First-principles data

compound; symmetry; system; functional; remark; result
Si5C3; Cm, monoclinic; -; DFT-PBEsol; -; near-Fermi-level density of states (DOS, window half-width ≈ 0.2 eV) 0.121 states/eV per atom
CoPdSi2; P21; (100) surface, 9.2 Å film; DFT-PBEsol; -; near-Fermi-level density of states (DOS, window half-width ≈ 0.2 eV) 0.437 states/eV per atom
AgSn2; I4/mmm; (110) surface, 4.6 Å film; DFT-PBE; doubtful; near-Fermi-level density of states (DOS, window half-width ≈ 0.2 eV) 0.347 states/eV per atom
HfNi2Si2 (100) surface; I4/mmm, tetragonal; 3.7 Å thick film; DFT-PBEsol; -; near-Fermi-level density of states (DOS, window half-width ≈ 0.2 eV) 0.602 states/eV per atom
beta-Bi2Pd; -; -; DFT-r2SCAN; -; "near-Fermi-level density of states (DOS, window half-width ≈ 0.2 eV) 0.408 states/eV per atom; mean Fermi speed 8.787 10⁵ m/s"
PdTeSe; P3m1; (11-20) surface, 7.9 Å film; DFT (LDA); -; near-Fermi-level density of states (DOS, window half-width ≈ 0.2 eV) 0.499 states/eV per atom
WTiO4 (100) surface; Imm2, orthorhombic; 4.0 Å thick film; DFT-PBE; doubtful; "near-Fermi-level density of states (DOS, window half-width ≈ 0.2 eV) 0.291 states/eV per atom; spin polarisation in the vicinity of the Fermi level -11.23 %"
HfSi (11-20) surface; P63/mmc, hexagonal; 9.3 Å thick film; DFT-PBEsol; -; near-Fermi-level density of states (DOS, window half-width ≈ 0.2 eV) 0.514 states/eV per atom
ε-TaN (10-10) surface; P-62m, hexagonal; 11.9 Å thick film; DFT-PBE; -; near-Fermi-level density of states (DOS, window half-width ≈ 0.2 eV) 0.325 states/eV per atom
Ni2InSb (100) surface; Pmn21, orthorhombic; 3.8 Å thick film; DFT-PBE; -; near-Fermi-level density of states (DOS, window half-width ≈ 0.2 eV) 1.023 states/eV per atom
ordered WGe0.5Si1.5 (010) surface; Amm2, orthorhombic; 9.1 Å thick film; AM05; doubtful; near-Fermi-level density of states (DOS, window half-width ≈ 0.2 eV) 0.485 states/eV per atom
ReRh; -; slab cut parallel to the (110) plane, parent-cubic {100} orientation, with a thickness of about 10 Å; PW91; -; near-Fermi-level density of states (DOS, window half-width ≈ 0.2 eV) 1.243 states/eV per atom
ZrTiN (100) surface; Pmn21, orthorhombic; 6.4 Å thick film; DFT-r2SCAN; -; near-Fermi-level density of states (DOS, window half-width ≈ 0.2 eV) 0.929 states/eV per atom
Fe2CoNi; P4/mmm; (110) surface, 6.1 Å film; DFT-r2SCAN; doubtful: the cells may differ in a second way, such as a distortion that only some of them made, so their differences needn't come from the stated change; "near-Fermi-level density of states (DOS, window half-width ≈ 0.2 eV) 0.556 states/eV per atom; spin polarisation in the vicinity of the Fermi level -42.57 %"
fcc Fe (001) surface; Fm-3m, cubic; 5.2 Å thick film; DFT-PBEsol; not the ground state; "near-Fermi-level density of states (DOS, window half-width ≈ 0.2 eV) 0.968 states/eV per atom; spin polarisation in the vicinity of the Fermi level -42.15 %; largest atomic spin magnetic moment 2.729 μ_B"
ZrSeTe; P3m1, trigonal; free-standing 2D crystal, 1 layer thick; optB88-vdW; -; near-Fermi-level density of states (DOS, window half-width ≈ 0.2 eV) 0.250 states/eV per atom
PtSn4; Ccce; (001) surface, 9.6 Å film; DFT-PBE; -; near-Fermi-level density of states (DOS, window half-width ≈ 0.2 eV) 0.638 states/eV per atom
LiHg3 (0001) surface; P63/mmc, hexagonal; 9.6 Å thick film; r²SCAN+D3(BJ); doubtful; near-Fermi-level density of states (DOS, window half-width ≈ 0.2 eV) 0.380 states/eV per atom
RhPt (10-10) surface; R-3m, rhombohedral; 6.3 Å thick film; DFT-PBEsol; -; near-Fermi-level density of states (DOS, window half-width ≈ 0.2 eV) 1.786 states/eV per atom
4Hb-TaSe2; P63/mmc, hexagonal; free-standing 2D crystal, number of layers: 2; DFT-r2SCAN; -; near-Fermi-level density of states (DOS, window half-width ≈ 0.2 eV) 0.626 states/eV per atom
B2 BeNi (110) surface; -; 9.1 Å thick film; DFT-r2SCAN; -; near-Fermi-level density of states (DOS, window half-width ≈ 0.2 eV) 0.398 states/eV per atom
Cu (111) surface; -; 10.3 Å thick film; PBE+D3; -; near-Fermi-level density of states (DOS, window half-width ≈ 0.2 eV) 0.305 states/eV per atom
ordered NiGe0.5Si0.5; -; slab cut parallel to the (100) plane, ~9 Å thick; RPBE; -; near-Fermi-level density of states (DOS, window half-width ≈ 0.2 eV) 0.373 states/eV per atom
C11b Cr2Al (100) surface; I4/mmm, tetragonal; 8.9 Å thick film; DFT-PBE; doubtful; near-Fermi-level density of states (DOS, window half-width ≈ 0.2 eV) 0.972 states/eV per atom